Q: What does DFT-PBEsol give for the band of the antisymmetric Si-N stretch of NH bonded to two Si (2 modes per cell) at the reacting site before the step N-H* + MoCl5 → N-MoCl4* + HCl on β-Si3N4(0001) surface terminated with 6.0 NH2 and 6.0 NH per nm² (cell area 1.5 nm²)?
A: The mean bond length ⟨r⟩ of the stretching bonds is 1.718 Å.